Relaxed structures from a DFT study of the reaction RhCl3* → RhCl2* + Cl* on Si-terminated MnP-type RhSi(011) (axes b < a < c) precovered with 7.6 CH3 per nm²

They can include metastable forms and reference structures, such as a clean host or a free molecule. Learned potentials proposed many of the starting structures, and made any amorphous part.

A slab (C12H36Rh48Si48), relaxed in rev-vdW-DF2 with the first 48 atoms held:
144
Lattice="13.2151 0 0 -5.5688 11.9845 0 0 0 25" pbc="T T F"
Si 12.645 1.027 6
Si 5.431 1.414 6
Si 7.949 4.023 6
Si 0.735 4.41 6
Si 3.253 7.019 6
Si 9.255 7.406 6
Si -1.443 10.016 6
Si 4.559 10.403 6
Rh 10.353 0.718 6.726
Rh 1.421 2.201 6.726
Rh 5.657 3.714 6.726
Rh 9.94 5.197 6.726
Rh 0.961 6.71 6.726
Rh 5.244 8.194 6.726
Rh -3.735 9.707 6.726
Rh 0.548 11.19 6.726
Rh 3.475 0.243 6.992
Rh 7.711 1.756 6.992
Rh -1.221 3.239 6.992
Rh 3.015 4.752 6.992
Rh 7.298 6.235 6.992
Rh -1.681 7.748 6.992
Rh 2.602 9.231 6.992
Rh 6.838 10.744 6.992
Si 3.701 2.543 7.718
Si 9.702 2.93 7.718
Si -0.995 5.539 7.718
Si 5.006 5.926 7.718
Si 7.524 8.535 7.718
Si 0.31 8.922 7.718
Si 2.828 11.531 7.718
Si -4.386 11.918 7.718
Si 0.161 2.173 8.795
Si 6.162 2.559 8.795
Si 8.68 5.169 8.795
Si 1.466 5.556 8.795
Si 3.984 8.165 8.795
Si -3.23 8.552 8.795
Si -0.712 11.161 8.795
Si 5.289 11.548 8.795
Rh 6.848 0.35 9.521
Rh 11.084 1.863 9.521
Rh 2.152 3.346 9.521
Rh 6.388 4.859 9.521
Rh -2.544 6.343 9.521
Rh 1.692 7.856 9.521
Rh 5.975 9.339 9.521
Rh -3.004 10.852 9.521
Rh -0.473 4.382 9.689
Rh 3.741 5.933 9.728
Rh 8.054 7.382 9.723
Rh -0.961 8.909 9.75
Rh 3.346 10.368 9.736
Rh 4.23 1.387 9.751
Rh 8.458 2.971 9.767
Rh 7.587 11.947 9.773
Si 10.469 4.096 10.447
Si 9.095 0.733 10.458
Si 1.955 1.067 10.463
Si 4.42 3.735 10.452
Si -0.286 6.713 10.463
Si 5.77 7.061 10.488
Si 8.241 9.698 10.478
Si 1.069 10.06 10.485
Si 0.862 3.445 11.594
Si 5.673 0.397 11.693
Si 11.605 0.761 11.703
Si 6.92 3.791 11.711
Si 9.426 6.332 11.668
Si 2.219 6.79 11.696
Si 4.788 9.367 11.675
Si -2.468 9.791 11.661
Rh -1.43 3.116 12.105
Rh 7.692 1.557 12.199
Rh 2.959 4.553 12.196
Rh 7.102 6.138 12.214
Rh 6.811 10.53 12.183
Rh -1.822 7.542 12.305
Rh 2.485 9.084 12.334
Rh 3.361 0.08 12.367
Rh 4.977 2.599 12.392
Rh 0.254 5.602 12.392
Rh 4.489 7.1 12.426
Rh 8.812 8.571 12.442
Rh -0.183 10.083 12.416
Rh 4.088 11.545 12.362
Rh 0.634 1.104 12.48
Rh 9.134 4.063 12.525
Si 2.67 2.328 12.885
Si 9.888 1.862 13.296
Si 5.164 4.921 13.28
Si -1.965 5.165 13.287
Si 0.464 7.889 13.296
Si 6.542 8.284 13.299
Si -4.285 10.898 13.343
Si 1.817 11.317 13.276
C -2.667 7.98 14.252
H 9.427 8.041 14.343
C 3.248 8.804 14.338
C -1.567 11.964 14.428
H 4.933 0.542 14.536
C 0.701 1.926 14.5
H 0.378 2.971 14.543
H 3.531 7.751 14.549
H 4.124 9.44 14.498
C 8.544 4.486 14.566
H -2.255 8.926 14.616
H 7.614 3.934 14.731
H 8.38 5.554 14.764
H -1.4 10.928 14.763
H -2.41 7.181 14.949
H -0.052 1.271 14.959
H 3.243 0.433 15.075
C 10.221 1.485 15.138
H 1.637 1.814 15.077
H 2.473 9.08 15.055
H 9.319 4.1 15.235
C 5.169 4.736 15.176
C -1.613 4.959 15.156
C 0.496 7.755 15.197
C 6.419 8.3 15.205
C -4.372 10.774 15.245
C 1.709 11.543 15.168
H 10.43 0.41 15.252
H -0.564 5.239 15.339
H 7.029 0.608 15.384
H -1.71 3.89 15.381
H 11.077 2.038 15.546
H 5.294 3.681 15.468
H 4.178 5.066 15.532
H 1.33 7.122 15.536
H 7.775 10.68 15.489
H -0.439 7.312 15.552
H 5.678 7.569 15.557
H 7.399 8.035 15.633
H 6.136 9.29 15.59
H -3.85 9.896 15.648
H 0.953 10.899 15.64
H 2.688 11.329 15.624
H 9.33 1.726 15.737
H 5.946 5.336 15.669
H 0.598 8.743 15.671
H -3.989 11.662 15.761
H -2.252 5.506 15.863
